Computed values

With r2SCAN+U, we obtain for 9R-BaMnO3 (space group R-3m) a bulk modulus of 118 GPa. Calculations on perovskite calcium ferrate(IV) (space group Pnma) with r²SCAN yield a bulk modulus of 179 GPa. Calculations on Sr2Cu6P5 (space group I4/mmm) with PBEsol yield a bulk modulus of 105 GPa. Calculations on AgBiBr4 (space group P2/m) with r2SCAN+rVV10 yield a bulk modulus of 18 GPa. With r²SCAN, we obtain for Sc3Ni3Ga (space group Cmcm) a bulk modulus of 114 GPa. Calculations on CeThN2 (space group R-3m) (no spin) with r²SCAN yield a bulk modulus of 164 GPa. Calculations on Sr4CaCl10 (space group Immm) with r2SCAN+rVV10 yield a bulk modulus of 41 GPa. With r2SCAN+rVV10, we obtain for alpha-cadmium diphosphide a bulk modulus of 65 GPa. Calculations on SrIn2P2 (space group P63/mmc) with r2SCAN+rVV10 yield a bulk modulus of 59 GPa. Calculations on TiGe (space group Pnma) with r²SCAN yield a bulk modulus of 136 GPa. Calculations on CaCo2B2 (space group I4/mmm) with r²SCAN yield a bulk modulus of 112 GPa. With r2SCAN+U, we obtain for holmium orthoferrite (HoFeO3) a bulk modulus of 199 GPa.